Simulation summary

Compound  Space group  Theory  Remark  Formation energy [eV/atom]
ScAlNb2O8  C222  PBEsol  -  -3.01
monoclinic Al3Ga2ScN6  Cm  PET-MAD-S 1.6 (machine-learned potential)  -  -1.33
tetragonal GaAuFe2  P4/mmm  PBEsol  -  0.04
CsAlSeTe  Fmmm  PBE  -  -0.95
hexagonal VBiSe4  P-6m2  LDA  doubtful: it includes the strain energy of another functional's geometry  -0.23
Sr2LaNbO6  I4/m  PBEsol  -  -3.05
rhombohedral ZnHgSeTe  R3m  PBE  -  -0.36
monoclinic SnRuSr2O6  C2/m  r²SCAN+rVV10  doubtful: it includes the strain energy of another functional's geometry  -2.32
InAl5P2As4  Pmm2  SevenNet-l3i5 (machine-learned potential)  -  -0.49
monoclinic ZnCd2MgSe4  Pm  PBEsol  doubtful: it includes the strain energy of another functional's geometry  -0.68
orthorhombic TaTi  Pmmn  r²SCAN  doubtful: it includes the strain energy of another functional's geometry  0.11
MgSn3O4  P4mm  MACE-MPA-0 (machine-learned potential)  doubtful: it includes the strain energy of another functional's geometry  -1.66
hexagonal B2NAs  P-6m2  LDA  -  0.66
Pb2SSe  R-3m  PBE  -  -0.55
trigonal WTaS2Se2  P3m1  vdW-DF2  doubtful: it includes the strain energy of another functional's geometry  -0.68
trigonal ScGe2SbSe5  P3m1  PBE  doubtful: it includes the strain energy of another functional's geometry  -0.63